Calculated properties

1. LaZrP2 (R-3m): r²SCAN formation energy -1.7 eV/atom
2. Zn5HfSc4 (No. 123): r²SCAN mean Bader charge (Sc) 1.45 e, mean Bader charge (Hf) 1.07 e, mean Bader charge (Zn) -1.37 e
3. Hg2O2HBr (No. 65): r²SCAN energy above hull 45 meV/atom, cohesive energy 2.28 eV/atom, density 7.34 g/cm³, formation energy with spin-orbit coupling -0.565 eV/atom
4. Ga2Cu2PdNiTi2 (No. 115): r²SCAN resistivity times mean free path along worst axis 20.7 ×10⁻¹⁶ Ω m²